DFT results

When orthorhombic antipolar Hf₀.₅Zr₀.₅O₂ (space group No. 61, Pbca) containing cerium on 6.25% of its cation sites (in-plane lattice fixed to the polar phase's (001) plane at 0% biaxial strain, most stable orientation of this phase, one Hf₁₅Zr₁₅Ce₂O₆₄ special quasirandom structure) is calculated with DFT (r2SCAN) (remark: not checked against measurements), the total energy relative to the ferroelectric orthorhombic (Pca2_1) film is -7.1 meV per formula unit.